Calculated properties

PET-OMat-S (machine-learned potential) gives Ti5TaCo6 [Cmmm] a VRH shear modulus G of 60.28 GPa, a polycrystalline Young's modulus (Hill) of 160.7 GPa, an isotropic Poisson ratio (VRH) of 0.333, a polycrystalline P-wave velocity of 5.518 km s⁻¹, a polycrystalline transverse sound velocity of 2.759 km s⁻¹ and a ΘD (elastic) of 386.8 K.

mTASK predicts that C₈H₂₀AsLiO₄ [C2/c] (pressurized to 12 GPa) has a net magnetic moment μ of 0.06 μB per atom.